DFT results

DFT (PBEsol) predicts that rutile TiO2 with 2 Ga for Ti and 1 O vacancy in 8 formula units (lowest arrangement found, (001) film at +2% biaxial strain, space group P1, the ideal rutile cell's axes a ≤ b, single domain at 0 K and fixed strain) (remark: the same calculation in r2SCAN+rVV10 missed its lab check; the cell is polar, so this may be a frozen ferroelectric's response; undoped rutile TiO2 comes out much too soft) has a lowest principal static k-value of 53.0, a principal static dielectric constant ε<sub>2</sub> (ε<sub>1</sub> ≤ ε<sub>2</sub> ≤ ε<sub>3</sub>) of 80.4 and a static relative permittivity ε<sub>r</sub> (maximum principal value) of 128.

r²SCAN+rVV10 with PBEsol's Born charges and ε∞ gives TiO<sub>2</sub> in the rutile structure with La on 2 of the Ti sites and 1 O site left vacant in 8 formula units (lowest arrangement found, stress-free, space group P1, the ideal rutile cell's axes a ≤ b, single domain at 0 K and fixed strain) (remark: this method missed its lab check; the rutile cell is probably only metastable; the rutile cell is partly reconstructed; undoped rutile TiO2 comes out much too soft) a lowest principal static k-value of 13.7, a principal static dielectric constant ε<sub>2</sub> (ε<sub>1</sub> ≤ ε<sub>2</sub> ≤ ε<sub>3</sub>) of 25.6 and a static relative permittivity ε<sub>r</sub> (maximum principal value) of 32.0.

r²SCAN+rVV10 with PBEsol's Born charges and ε∞ predicts that a (111) SrTiO<sub>3</sub>/SrHfO<sub>3</sub> perovskite SL (1 and 3 cation planes in turn, stress-free, space group P21/c, pseudocubic axes a ≤ b ≤ c, single domain at 0 K and fixed strain) (remark: not checked against measurements; omits the quantum motion that keeps real SrTiO3 non-polar) has a lowest principal static k-value of 34.6, a principal static dielectric constant ε<sub>2</sub> (ε<sub>1</sub> ≤ ε<sub>2</sub> ≤ ε<sub>3</sub>) of 40.2 and a static relative permittivity ε<sub>r</sub> (maximum principal value) of 45.3.

DFT-LDA gives TiO<sub>2</sub> (rutile phase, 16-f.u. supercell, 1 Ti replaced with Te) (stress-free, space group Fmm2, the ideal rutile cell's axes a ≤ b, single domain at 0 K and fixed strain) (remark: the same calculation in r2SCAN+rVV10 missed its lab check; a very soft mode makes the permittivity uncertain along one axis; functionals disagree on how polar it is; undoped rutile TiO2 comes out much too soft) a lowest principal static k-value of 320, a principal static dielectric constant ε<sub>2</sub> (ε<sub>1</sub> ≤ ε<sub>2</sub> ≤ ε<sub>3</sub>) of 355 and a static relative permittivity ε<sub>r</sub> (maximum principal value) of 700.